Simulation summary

Electrons in the conduction band of BaAu2S2 (No. 141) was studied in HSE06 + spin-orbit coupling, where its thermopower at 300 K for a doping level of 1e+18 cm⁻³ equals -470 uV/K, its thermopower at 300 K for a doping level of 1e+19 cm⁻³ equals -274 uV/K, its thermopower at 300 K for a doping level of 1e+20 cm⁻³ equals -104 uV/K and its thermopower at 300 K for a doping level of 1e+21 cm⁻³ equals -31 uV/K.
Within HSE06 + spin-orbit coupling, holes in Cu2MoTe4 (I-42m) is found to have a thermopower at 300 K for a doping level of 1e+18 cm⁻³ of 450 uV/K, a thermopower at 300 K for a doping level of 1e+19 cm⁻³ of 257 uV/K, a thermopower at 300 K for a doping level of 1e+20 cm⁻³ of 106 uV/K and a thermopower at 300 K for a doping level of 1e+21 cm⁻³ of 38 uV/K.
Within r²SCAN + spin-orbit coupling, hole-type charge carriers in BaY2ZnO5 (No. 62) is found to have a thermopower at 300 K for a doping level of 1e+18 cm⁻³ of 574 uV/K, a thermopower at 300 K for a doping level of 1e+19 cm⁻³ of 377 uV/K, a thermopower at 300 K for a doping level of 1e+20 cm⁻³ of 194 uV/K and a thermopower at 300 K for a doping level of 1e+21 cm⁻³ of 56 uV/K.
Within HSE06 + spin-orbit coupling, holes in RaF2 (Fm-3m) is found to have a thermopower at 300 K for a doping level of 1e+18 cm⁻³ of 771 uV/K, a thermopower at 300 K for a doping level of 1e+19 cm⁻³ of 572 uV/K, a thermopower at 300 K for a doping level of 1e+20 cm⁻³ of 376 uV/K and a thermopower at 300 K for a doping level of 1e+21 cm⁻³ of 191 uV/K.
Electrons in ThFe4P12 (Im-3) was studied in r²SCAN + spin-orbit coupling (remark: The undoped crystal's own electrons and holes change the coefficient by 10 μV/K or more up to 10¹⁸ per cm³ at 600 K and up to 10¹⁹ at 900 K, and the second set's often at heavier doping and lower temperature too. Those values, of which some even have their sign reversed, hang on the gap, and on giving electrons and holes the same relaxation time. r2SCAN usually makes a gap too narrow. HSE06 gives these bands a gap of 1.05 eV), where its thermopower at 300 K for a doping level of 1e+18 cm⁻³ equals -692 uV/K, its thermopower at 300 K for a doping level of 1e+19 cm⁻³ equals -494 uV/K, its thermopower at 300 K for a doping level of 1e+20 cm⁻³ equals -300 uV/K and its thermopower at 300 K for a doping level of 1e+21 cm⁻³ equals -124 uV/K.
Within HSE06 + spin-orbit coupling, hole-type charge carriers in Tl2TeCl6 (No. 225) is found to have a thermopower at 300 K for a doping level of 1e+18 cm⁻³ of 735 uV/K, a thermopower at 300 K for a doping level of 1e+19 cm⁻³ of 536 uV/K, a thermopower at 300 K for a doping level of 1e+20 cm⁻³ of 337 uV/K and a thermopower at 300 K for a doping level of 1e+21 cm⁻³ of 135 uV/K.
Within r²SCAN + spin-orbit coupling, electrons in the conduction band of In3HfF7 (No. 8) is found to have a thermopower at 300 K for a doping level of 1e+18 cm⁻³ of -530 uV/K, a thermopower at 300 K for a doping level of 1e+19 cm⁻³ of -332 uV/K, a thermopower at 300 K for a doping level of 1e+20 cm⁻³ of -144 uV/K and a thermopower at 300 K for a doping level of 1e+21 cm⁻³ of -33 uV/K.
Hole-type charge carriers in AuAlSe2 (No. 84) was studied in r²SCAN + spin-orbit coupling, where its thermopower at 300 K for a doping level of 1e+18 cm⁻³ equals 524 uV/K, its thermopower at 300 K for a doping level of 1e+19 cm⁻³ equals 328 uV/K, its thermopower at 300 K for a doping level of 1e+20 cm⁻³ equals 149 uV/K and its thermopower at 300 K for a doping level of 1e+21 cm⁻³ equals 41 uV/K.
Within HSE06 + spin-orbit coupling, holes in BaSnS3 (Pnma) is found to have a thermopower at 300 K for a doping level of 1e+18 cm⁻³ of 612 uV/K, a thermopower at 300 K for a doping level of 1e+19 cm⁻³ of 415 uV/K, a thermopower at 300 K for a doping level of 1e+20 cm⁻³ of 221 uV/K and a thermopower at 300 K for a doping level of 1e+21 cm⁻³ of 51 uV/K.
Within HSE06 + spin-orbit coupling, electrons in the conduction band of LiP (No. 14) is found to have a thermopower at 300 K for a doping level of 1e+18 cm⁻³ of -430 uV/K, a thermopower at 300 K for a doping level of 1e+19 cm⁻³ of -239 uV/K, a thermopower at 300 K for a doping level of 1e+20 cm⁻³ of -92 uV/K and a thermopower at 300 K for a doping level of 1e+21 cm⁻³ of -50 uV/K.
Within r²SCAN + spin-orbit coupling, hole-type charge carriers in Al2SnO4 (No. 40) is found to have a thermopower at 300 K for a doping level of 1e+18 cm⁻³ of 700 uV/K, a thermopower at 300 K for a doping level of 1e+19 cm⁻³ of 502 uV/K, a thermopower at 300 K for a doping level of 1e+20 cm⁻³ of 307 uV/K and a thermopower at 300 K for a doping level of 1e+21 cm⁻³ of 133 uV/K.
Hole-type charge carriers in Mg2CdO3 (No. 164) was studied in HSE06 + spin-orbit coupling, where its thermopower at 300 K for a doping level of 1e+18 cm⁻³ equals 787 uV/K, its thermopower at 300 K for a doping level of 1e+19 cm⁻³ equals 589 uV/K, its thermopower at 300 K for a doping level of 1e+20 cm⁻³ equals 392 uV/K and its thermopower at 300 K for a doping level of 1e+21 cm⁻³ equals 199 uV/K.
Hole-type charge carriers in Al(SO4)F (No. 15) was studied in HSE06 + spin-orbit coupling, where its thermopower at 300 K for a doping level of 1e+18 cm⁻³ equals 674 uV/K, its thermopower at 300 K for a doping level of 1e+19 cm⁻³ equals 476 uV/K, its thermopower at 300 K for a doping level of 1e+20 cm⁻³ equals 285 uV/K and its thermopower at 300 K for a doping level of 1e+21 cm⁻³ equals 135 uV/K.
Within HSE06 + spin-orbit coupling, electrons in Sr2SnS4 (Ama2) is found to have a thermopower at 300 K for a doping level of 1e+18 cm⁻³ of -389 uV/K, a thermopower at 300 K for a doping level of 1e+19 cm⁻³ of -200 uV/K, a thermopower at 300 K for a doping level of 1e+20 cm⁻³ of -64 uV/K and a thermopower at 300 K for a doping level of 1e+21 cm⁻³ of -22 uV/K.
Within r²SCAN + spin-orbit coupling, hole-type charge carriers in In2Te3 (No. 9) (remark: The undoped crystal's own electrons and holes change the coefficient by 10 μV/K or more up to 10¹⁸ per cm³ at 900 K, and the second set's often at heavier doping and lower temperature too. Those values hang on the gap, and on giving electrons and holes the same relaxation time. r2SCAN usually makes a gap too narrow. HSE06 gives these bands a gap of 1.03 eV) is found to have a thermopower at 300 K for a doping level of 1e+18 cm⁻³ of 402 uV/K, a thermopower at 300 K for a doping level of 1e+19 cm⁻³ of 218 uV/K, a thermopower at 300 K for a doping level of 1e+20 cm⁻³ of 91 uV/K and a thermopower at 300 K for a doping level of 1e+21 cm⁻³ of 34 uV/K.
Electrons in Ba7Bi4O (C2/m) was studied in HSE06 + spin-orbit coupling, where its thermopower at 300 K for a doping level of 1e+18 cm⁻³ equals -423 uV/K, its thermopower at 300 K for a doping level of 1e+19 cm⁻³ equals -259 uV/K, its thermopower at 300 K for a doping level of 1e+20 cm⁻³ equals -156 uV/K and its thermopower at 300 K for a doping level of 1e+21 cm⁻³ equals -43 uV/K.
Holes in AgF (Pm-3m) was studied in HSE06 + spin-orbit coupling, where its thermopower at 300 K for a doping level of 1e+18 cm⁻³ equals 732 uV/K, its thermopower at 300 K for a doping level of 1e+19 cm⁻³ equals 535 uV/K, its thermopower at 300 K for a doping level of 1e+20 cm⁻³ equals 341 uV/K and its thermopower at 300 K for a doping level of 1e+21 cm⁻³ equals 166 uV/K.
Within r²SCAN + spin-orbit coupling, electrons in the conduction band of Ca4BiAsO (No. 107) is found to have a thermopower at 300 K for a doping level of 1e+18 cm⁻³ of -361 uV/K, a thermopower at 300 K for a doping level of 1e+19 cm⁻³ of -176 uV/K and a thermopower at 300 K for a doping level of 1e+20 cm⁻³ of -58 uV/K.
Holes in SrLa5F17 (P1) was studied in r²SCAN + spin-orbit coupling, where its thermopower at 300 K for a doping level of 1e+18 cm⁻³ equals 677 uV/K, its thermopower at 300 K for a doping level of 1e+19 cm⁻³ equals 480 uV/K, its thermopower at 300 K for a doping level of 1e+20 cm⁻³ equals 287 uV/K and its thermopower at 300 K for a doping level of 1e+21 cm⁻³ equals 125 uV/K.
Within r²SCAN + spin-orbit coupling, hole-type charge carriers in In2GeTe4 (No. 82) (remark: The undoped crystal's own electrons and holes change the coefficient by 10 μV/K or more up to 10¹⁸ per cm³ at 600 K and up to 10¹⁹ at 900 K, and the second set's often at heavier doping and lower temperature too. Those values, of which some even have their sign reversed, hang on the gap, and on giving electrons and holes the same relaxation time. r2SCAN usually makes a gap too narrow. HSE06 gives these bands a gap of 0.99 eV) is found to have a thermopower at 300 K for a doping level of 1e+18 cm⁻³ of 606 uV/K, a thermopower at 300 K for a doping level of 1e+19 cm⁻³ of 410 uV/K, a thermopower at 300 K for a doping level of 1e+20 cm⁻³ of 228 uV/K and a thermopower at 300 K for a doping level of 1e+21 cm⁻³ of 67 uV/K.
Hole-type charge carriers in CaLaCuSe2S (No. 63) was studied in HSE06 + spin-orbit coupling, where its thermopower at 300 K for a doping level of 1e+18 cm⁻³ equals 488 uV/K, its thermopower at 300 K for a doping level of 1e+19 cm⁻³ equals 296 uV/K, its thermopower at 300 K for a doping level of 1e+20 cm⁻³ equals 144 uV/K and its thermopower at 300 K for a doping level of 1e+21 cm⁻³ equals 62 uV/K.
Electrons in the conduction band of SrNiO3 (No. 186) was studied in HSE06 + spin-orbit coupling, where its thermopower at 300 K for a doping level of 1e+18 cm⁻³ equals -704 uV/K, its thermopower at 300 K for a doping level of 1e+19 cm⁻³ equals -506 uV/K, its thermopower at 300 K for a doping level of 1e+20 cm⁻³ equals -310 uV/K and its thermopower at 300 K for a doping level of 1e+21 cm⁻³ equals -132 uV/K.
Within r²SCAN + spin-orbit coupling, electrons in the conduction band of CsNa3P4O12·4H2O (No. 44) is found to have a thermopower at 300 K for a doping level of 1e+18 cm⁻³ of -414 uV/K, a thermopower at 300 K for a doping level of 1e+19 cm⁻³ of -222 uV/K and a thermopower at 300 K for a doping level of 1e+20 cm⁻³ of -73 uV/K.
Electrons in the conduction band of Cu2HgGeTeSe3 (No. 8) was studied in r²SCAN + spin-orbit coupling (remark: The undoped crystal's own electrons and holes change the coefficient by 10 μV/K or more up to 10¹⁹ per cm³ at 300 K, up to 10¹⁹ at 600 K and up to 10²⁰ at 900 K, and the second set's often at heavier doping and lower temperature too. Those values hang on the overlap, and on giving electrons and holes the same relaxation time. r2SCAN can close a real gap. HSE06 gives these bands a gap of 0.38 eV), where its thermopower at 300 K for a doping level of 1e+18 cm⁻³ equals -51 uV/K, its thermopower at 300 K for a doping level of 1e+19 cm⁻³ equals -86 uV/K and its thermopower at 300 K for a doping level of 1e+20 cm⁻³ equals -44 uV/K.
Electrons in the conduction band of Cu2ZnSiSe3S (No. 8) was studied in r²SCAN + spin-orbit coupling, where its thermopower at 300 K for a doping level of 1e+18 cm⁻³ equals -262 uV/K, its thermopower at 300 K for a doping level of 1e+19 cm⁻³ equals -100 uV/K and its thermopower at 300 K for a doping level of 1e+20 cm⁻³ equals -45 uV/K.
Hole-type charge carriers in K2ZnH4 (No. 62) was studied in HSE06 + spin-orbit coupling, where its thermopower at 300 K for a doping level of 1e+18 cm⁻³ equals 635 uV/K, its thermopower at 300 K for a doping level of 1e+19 cm⁻³ equals 437 uV/K, its thermopower at 300 K for a doping level of 1e+20 cm⁻³ equals 244 uV/K and its thermopower at 300 K for a doping level of 1e+21 cm⁻³ equals 80 uV/K.
Within HSE06 + spin-orbit coupling, electrons in the conduction band of RbLiMoO4 (No. 9) (remark: The electrons are so heavy that they may hop rather than move in bands, which the calculation assumes) is found to have a thermopower at 300 K for a doping level of 1e+18 cm⁻³ of -753 uV/K, a thermopower at 300 K for a doping level of 1e+19 cm⁻³ of -554 uV/K, a thermopower at 300 K for a doping level of 1e+20 cm⁻³ of -356 uV/K and a thermopower at 300 K for a doping level of 1e+21 cm⁻³ of -159 uV/K.
Electrons in the conduction band of ZnAlF5 (No. 71) was studied in r²SCAN + spin-orbit coupling, where its thermopower at 300 K for a doping level of 1e+18 cm⁻³ equals -420 uV/K, its thermopower at 300 K for a doping level of 1e+19 cm⁻³ equals -228 uV/K and its thermopower at 300 K for a doping level of 1e+20 cm⁻³ equals -77 uV/K.
Hole-type charge carriers in SrTe2 (No. 140) was studied in r²SCAN + spin-orbit coupling (remark: The undoped crystal's own electrons and holes change the coefficient by 10 μV/K or more up to 10¹⁸ per cm³ at 600 K and up to 10¹⁹ at 900 K, and the second set's often at heavier doping and lower temperature too. Those values, of which some even have their sign reversed, hang on the gap, and on giving electrons and holes the same relaxation time. r2SCAN usually makes a gap too narrow. HSE06 gives these bands a gap of 0.84 eV), where its thermopower at 300 K for a doping level of 1e+18 cm⁻³ equals 397 uV/K, its thermopower at 300 K for a doping level of 1e+19 cm⁻³ equals 207 uV/K and its thermopower at 300 K for a doping level of 1e+20 cm⁻³ equals 67 uV/K.
Hole-type charge carriers in YCu2ScO4 (No. 164) was studied in HSE06 + spin-orbit coupling, where its thermopower at 300 K for a doping level of 1e+18 cm⁻³ equals 773 uV/K, its thermopower at 300 K for a doping level of 1e+19 cm⁻³ equals 575 uV/K, its thermopower at 300 K for a doping level of 1e+20 cm⁻³ equals 377 uV/K and its thermopower at 300 K for a doping level of 1e+21 cm⁻³ equals 184 uV/K.
Within HSE06 + spin-orbit coupling, hole-type charge carriers in Rb3TiF7 (No. 127) (remark: The holes are so heavy that they may hop rather than move in bands, which the calculation assumes) is found to have a thermopower at 300 K for a doping level of 1e+18 cm⁻³ of 828 uV/K, a thermopower at 300 K for a doping level of 1e+19 cm⁻³ of 630 uV/K, a thermopower at 300 K for a doping level of 1e+20 cm⁻³ of 431 uV/K and a thermopower at 300 K for a doping level of 1e+21 cm⁻³ of 231 uV/K.
Within HSE06 + spin-orbit coupling, hole-type charge carriers in HgCd2O3 (No. 166) is found to have a thermopower at 300 K for a doping level of 1e+18 cm⁻³ of 723 uV/K, a thermopower at 300 K for a doping level of 1e+19 cm⁻³ of 525 uV/K, a thermopower at 300 K for a doping level of 1e+20 cm⁻³ of 328 uV/K and a thermopower at 300 K for a doping level of 1e+21 cm⁻³ of 145 uV/K.